DFT results

Crystal & Symmetry & Case & Method & Remark & Result \\
\hline
CaCN2 & R-3m & (10-14) surface, ending in N over CaC & DFT-r2SCAN & - & E$_{surf}$ 1.12 J m-2 \\
AgBi3Te5 & C2/m & Te vacancy, site 4i at 0.34 0 0.76 & r2SCAN+rVV10 with HSE06 band edges & further charges may be stable & (2+/0) level relative to the valence band maximum 0.15 eV; (2+/0) level's depth below the conduction band minimum 0.45 eV \\
ordered Mg$_{0.5}$Cd$_{0.5}$Te & P$\bar{4}$m2 & (100) surface plane, top layer half a layer of CdTe, then MgTe, from the bulk band edges & DFT-HSE06 & - & VBM depth below vacuum 6.16 eV \\
calcium ferrite-type strontium indate & - & neutral oxygen vacancy, O-rich chemical potential, lattice site 4c, frac. coords. [0.48, 0.25, 0.28] & DFT-r2SCAN & - & E$_{form}$ 4.68 eV \\
monoclinic Dy2O3 & C2/m & interstitial H & r2SCAN with HSE06 band edges & 4f levels left out & (+/-) level relative to the valence band maximum 3.35 eV; (+/-) level's depth below the conduction band minimum 2.21 eV \\
FeIr3 & Pm-3m & dilute Te solute & DFT-r2SCAN & it replaces Ir; with a chemical potential of -0.03 eV for the replaced atom & E$_{sol}$ relative to the pure solute element 1.34 eV \\
Ni$_{2}$Te$_{3}$O$_{8}$ & C2/c & (100) surface plane, top layer half a layer of O, then half a layer of Te, half a layer of O and O & r2SCAN+U & - & m$_{loc}$ of the uppermost Ni sites 1.67 μ_B \\
delta-germanium disulfide & - & (110) surface plane, top layer S, then Ge, from the bulk band edges & DFT-HSE06 & - & VBM depth below vacuum 6.89 eV \\
V2Fe3Ge2 & R3m & (10-11) surface, ending in half a plane of Ge over Fe, V, Fe, Ge and Fe & DFT-r2SCAN & - & work function Φ 4.32 eV \\
intermetallic Sr$_{2}$Pt$_{2}$In & C2/c & (001) surface plane, top layer half a layer of In, then Sr & DFT-r2SCAN & - & E$_{surf}$ 0.89 J m-2 \\
SrZnAsF & P4/nmm & (101) surface plane, top layer Sr, then ZnF & DFT-r2SCAN & - & displacement of surface strontium atoms away from the middle of the slab -0.24 Å \\
CsTa3O6(SeO3)2 & P-3m1 & (10-12) surface, ending in O over O and Se, from the bulk band edges & DFT-HSE06 & - & VBM depth below vacuum 8.59 eV \\
Ag$_{4}$Bi$_{2}$O$_{5}$ (silver bismuth oxide) & Pnna & (001) surface plane, top layer Bi$_{2}$O$_{2}$, then Ag (out of AgO), O (out of AgO) and 2 O, from the bulk band edges & DFT-r2SCAN & - & electron affinity χ 2.55 eV \\
HoNi2Ge2 & I4/mmm & (101) slab, outermost layer half a layer of Ho, subsurface Ni & DFT-r2SCAN & - & scalar surface stress ½ Tr f (positive if tensile) 0.8 N/m \\
Na$_{2}$LiGaAs$_{2}$ (sodium lithium gallium arsenide) & Cmce & (130) surface plane, top layer Na, then As, Na, LiGa, As, Na and As, from the bulk band edges & DFT-HSE06 & - & VBM depth below vacuum 3.37 eV \\
Sr$_{3}$V$_{2}$H$_{2}$O$_{5}$ & Immm & (103) surface plane, top layer half a layer of O, then Sr & DFT-r2SCAN & - & E$_{surf}$ 1.42 J m-2 \\
ordered CuTe$_{0.5}$S$_{1.5}$ & Cc & (021) surface plane, top layer S, then Cu and S and, on the other side, top layer Cu, then S & DFT-r2SCAN & - & average surface energy 0.21 J m-2; mean tensile surface stress averaged over in-plane directions 0.4 N/m \\
chalcopyrite zinc germanium arsenide & - & germanium self-interstitial & r2SCAN with HSE06 band edges & - & zero-phonon transition energy for electron capture by the q = +1 defect 0.54 eV; Franck–Condon shift for electron capture at charge +1 0.69 eV \\
huntite-type YAB & - & aluminum-on-yttrium antisite defect & r2SCAN with HSE06 band edges & - & zero-phonon line (ZPL) for hole capture at q = -1 6.12 eV; reorganisation energy λ for hole capture by a centre of charge -1 1.86 eV; mean phonon energy ħω for hole capture at q = -1 65 meV; lower limit of the Huang-Rhys parameter for hole capture at q = -1 28.5; classical activation barrier to radiationless hole capture at a centre of charge -1 2.44 eV; PL peak position for radiative hole capture by the -1 charge state 4.26 eV \\
Sc$_{2}$Te$_{1.875}$Se$_{1.125}$ & Fddd & random alloy & DFT-HSE06 & - & theoretical band-gap energy 0.79 eV \\
Gd$_{2}$OSe$_{2}$ & Pnma & (100) surface plane, top layer Se, then Gd, from the bulk band edges & DFT-r2SCAN & - & electron affinity χ 3.23 eV \\
BiScS$_{3}$ (bismuth scandium sulfide) & P2$_{1}$/m & zirconium dopant on a scandium site & DFT-HSE06 & - & (+/0) level relative to the valence band maximum 1.80 eV; (+/0) level's depth below the conduction band minimum 0.01 eV \\
BaGe$_{3}$ (barium germanide) & P6$_{3}$/mmc & (10$\bar{1}$0) surface plane, top layer Ba, then Ge & DFT-r2SCAN & - & scalar surface stress ½ Tr f (positive if tensile) 1.0 N/m \\
CaGe$_{4}$O$_{9}$ & C2 & hydrogen interstitial & DFT-HSE06 & - & (+/-) level relative to the valence band maximum 4.31 eV; (+/-) level's depth below the conduction band minimum 0.85 eV \\
Cu$_{2}$ZnSiTe$_{2}$S$_{2}$ & C2 & zinc vacancy & r2SCAN with HSE06 band edges & - & (0/-) level relative to the valence band maximum 0.06 eV; (0/-) level's depth below the conduction band minimum 1.72 eV; (-/2-) level relative to the valence band maximum 0.37 eV; (-/2-) level's depth below the conduction band minimum 1.41 eV \\
rubidium triiodide & Pnma & iodine vacancy, Wyckoff 4c, x = 0.34, y = 0.25, z = 0.35, at equilibrium with the competing phases the host would decompose into & r2SCAN+rVV10 with HSE06 band edges & From another starting structure this defect rearranged the whole cell, so a lower form exists, its energies are upper limits, and its levels may be wrong & formation energy ΔE$_{f}$ with the Fermi level at the center of the bandgap 0.84 eV \\
Sc2Mo3O12 & Pbcn & Nb on Mo's site, site 8d at 0.14 0.4 0.38 & r2SCAN with HSE06 band edges & further charges may be stable & unpaired electron count at charge +2 1; unpaired electron count at charge -1 0.00 \\
huntite-type terbium iron borate & - & (11$\bar{2}$3) surface plane, top layer O (out of BO), then half a layer of B, Tb, O (out of 3 O), O, O, half a layer of Fe, BO, 2 O, half a layer of O and Fe and, on the other side, top layer half a layer of O, then half a layer of Fe, B, 2 O, 2 O (out of 3 O), half a layer of B, Fe, 2 O, 2 O, B (out of BO) and 2 Fe & r2SCAN+U & - & average surface energy 1.02 J m-2; E − E$_{VBM}$ of occupied surface states 0.68 eV; energy of the lowest unoccupied surface state below the CBM 0.45 eV; mean tensile surface stress averaged over in-plane directions 1.1 N/m \\
RbCdCl3 & Pnma & S on Cl's site, site 4c at 0.47 0.25 0.1 & DD-RSH-CAM & further charges may be stable & (3+/+) level relative to the valence band maximum 1.94 eV; (3+/+) level's depth below the conduction band minimum 5.12 eV; (+/0) level relative to the valence band maximum 3.08 eV; (+/0) level's depth below the conduction band minimum 3.97 eV; (0/-) level relative to the valence band maximum 3.22 eV; (0/-) level's depth below the conduction band minimum 3.83 eV \\
Na$_{2}$Mn(SO$_{4}$)$_{2}$ & C2/c & (11$\bar{1}$) surface plane, top layer Na, then O, O and SO$_{2}$ & r2SCAN+U & - & m$_{loc}$ of the uppermost Mn sites 4.19 μ_B \\
beryllium oxide & P6$_{3}$mc & boron diffusing interstitially, wurtzite, triply positive & DFT-HSE06 & r2SCAN's barrier changed by +0.32 eV from the smaller supercell to the larger, so it may not be converged in the cell's size & ΔE$_{m}$ for 3D migration 1.77 eV \\
ordered MgTe$_{0.5}$S$_{0.5}$ & P3m1 & aluminum dopant on a magnesium site, 1b site (1/3, 2/3, 0.44) & DFT-HSE06 & - & (+/0) level relative to the valence band maximum 2.33 eV; (+/0) level's depth below the conduction band minimum 0.07 eV \\